First-principles data

[r2SCAN on HSE06 geometries] polar orthorhombic HfO₂ (Pca2₁), defect pair of Al substituting for Hf and a missing O atom, charge +2, spin 1/2, on the O site with 4 Hf at a mean 2.18 Å, about C1 symmetry, nucleus: O with 1 Al at 1.96 Å and 2 Hf at 2.05 to 2.17 Å, 2.38 Å from the atom with the most spin (remark: the electron may be partly the host's own; in a test radical the isotropic part was over 25% off the all-electron value): a_iso(¹⁷O) = -46.5 MHz, anisotropic part b of the ¹⁷O hyperfine interaction (A∥ = a_iso + 2b) = -35.2 MHz
[PBEsol on HSE06 geometries] monoclinic ZrO2 (P21/c), Ge on Zr's site next to Y on Zr's site, charge 0, spin 1/2, about C1 symmetry, nucleus: O with 1 Ge at 1.87 Å, 1 Zr at 2.19 Å and 1 Y at 2.59 Å, 2.2 Å from the atom with the most spin (remark: a lower, rearranged state exists): a_iso(¹⁷O) = -33.6 MHz, anisotropic part b of the ¹⁷O hyperfine interaction (A∥ = a_iso + 2b) = -62.3 MHz, CQ(¹⁷O) = 7.34 MHz, Voronoi spin population of the atom = 0.407 electrons
[HSE] α-Al2O3 (R-3c), Ta on Al's site, charge -3, spin 1/2, about C1 symmetry, nucleus: O with 3 Al at 1.80 to 2.10 Å and 1 Ta at 2.15 Å, 2.15 Å from the atom with the most spin (remark: this charge is never the stable one): a_iso(¹⁷O) = -15.6 MHz, anisotropic part b of the ¹⁷O hyperfine interaction (A∥ = a_iso + 2b) = -6.60 MHz, CQ(¹⁷O) = 2.83 MHz, ηQ = 0.53, Voronoi spin population of the atom = 0.057 electrons, spin-up minus spin-down s occupation in the atom's PAW sphere = 0.002 electrons
[r2SCAN on HSE06 geometries] HfZrO₄ (Pc), Y substituting for Zr, polar orthorhombic phase, Hf and Zr in alternate (001) planes, charge 0, spin 1/2, about C1 symmetry, nucleus: O with 2 Hf at 2.08 to 2.12 Å and 1 Zr at 2.21 Å, 2.71 Å from the atom with the most spin (remark: a lower, rearranged state exists; in a test radical the isotropic part was over 25% off the all-electron value): a_iso(¹⁷O) = -11.6 MHz, anisotropic part b of the ¹⁷O hyperfine interaction (A∥ = a_iso + 2b) = -11.9 MHz
[PBEsol on HSE06 geometries] cubic Y₂O₃, defect pair of Ge substituting for Y and a missing O atom, charge -2, spin 1/2, on the Y site with 6 O at a mean 2.28 Å, about C1 symmetry, nucleus: O with 4 Y at 2.27 to 2.36 Å, 3.7 Å from the atom with the most spin: a_iso(¹⁷O) = -6.81 MHz, anisotropic part b of the ¹⁷O hyperfine interaction (A∥ = a_iso + 2b) = -2.71 MHz, CQ(¹⁷O) = 0.79 MHz, Voronoi spin population of the atom = 0.036 electrons